{"compound": "monoclinic Pa6C5H", "space_group": "C2/m", "method": "r2SCAN", "electrons per atom (filled shells, Pa 6d)": 2.7, "electrons per atom (filled shells, Pa 5f)": 1.5, "band centre from the Fermi level (filled shells, Pa 5f) [eV]": -1.48, "electrons per atom (filled shells, C 2p)": 2.9, "band centre from the Fermi level (filled shells, C 2p) [eV]": -2.50, "electrons per atom (filled shells, H 1s)": 1.0}
{"compound": "hexagonal AcPdSb", "space_group": "P6_3/mmc", "method": "r2SCAN+rVV10", "electrons per atom (filled shells, Ac 6d)": 2.0, "electrons per atom (filled shells, Ac 5f)": 0.4, "band centre from the Fermi level (filled shells, Ac 5f) [eV]": -3.16, "electrons per atom (filled shells, Pd 4d)": 9.3, "band centre from the Fermi level (filled shells, Pd 4d) [eV]": -3.39, "electrons per atom (filled shells, Sb 5s)": 1.4}
{"compound": "Pd2As2O7", "space_group": "C2/m", "method": "r2SCAN", "electrons per atom (filled shells, Pd 4d)": 8.5, "band centre from the valence band top (filled shells, Pd 4d) [eV]": -1.52, "electrons per atom (filled shells, As 4s)": 0.5, "band centre from the valence band top (filled shells, As 4s) [eV]": -10.25, "electrons per atom (filled shells, As 4p)": 1.2, "band centre from the valence band top (filled shells, As 4p) [eV]": -6.38}
{"compound": "tetragonal ordered Ba0.5Sr0.5RhN", "space_group": "P-4m2", "method": "r2SCAN", "electrons per atom (filled shells, Ba 5p)": 6.0, "band centre from the Fermi level (filled shells, Ba 5p) [eV]": -12.92, "electrons per atom (filled shells, Rh 4d)": 8.0, "band centre from the Fermi level (filled shells, Rh 4d) [eV]": -2.24, "electrons per atom (filled shells, N 2p)": 4.2, "band centre from the Fermi level (filled shells, N 2p) [eV]": -3.92}
{"compound": "Ac4AuS7", "space_group": "C2/m", "method": "r2SCAN+rVV10", "electrons per atom (filled shells, Au 5d)": 9.3, "band centre from the Fermi level (filled shells, Au 5d) [eV]": -4.88, "electrons per atom (filled shells, Ac 6d)": 1.7, "electrons per atom (filled shells, Ac 5f)": 0.4, "band centre from the Fermi level (filled shells, Ac 5f) [eV]": -2.76, "electrons per atom (filled shells, S 3p)": 4.6}
{"compound": "monoclinic MgCo4O8", "space_group": "C2/m", "method": "r2SCAN+U", "electrons per atom (filled shells, Co 3d)": 7.0, "band centre from the valence band top (filled shells, Co 3d) [eV]": -2.79, "electrons per atom (filled shells, O 2p)": 4.9, "band centre from the valence band top (filled shells, O 2p) [eV]": -3.18}
{"compound": "CaPdIO6", "space_group": "P-31c", "method": "r2SCAN", "electrons per atom (filled shells, Pd 4d)": 8.1, "band centre from the valence band top (filled shells, Pd 4d) [eV]": -3.49, "electrons per atom (filled shells, I 5p)": 1.4, "band centre from the valence band top (filled shells, I 5p) [eV]": -7.63, "electrons per atom (filled shells, O 2p)": 4.9, "band centre from the valence band top (filled shells, O 2p) [eV]": -3.92}
{"compound": "In4Sn4Bi", "space_group": "I4/mmm", "method": "r2SCAN", "electrons per atom (filled shells, In 5s)": 1.4, "band centre from the Fermi level (filled shells, In 5s) [eV]": -4.43, "electrons per atom (filled shells, In 5p)": 1.6, "band centre from the Fermi level (filled shells, In 5p) [eV]": -4.05, "electrons per atom (filled shells, Sn 5s)": 1.7, "band centre from the Fermi level (filled shells, Sn 5s) [eV]": -6.49}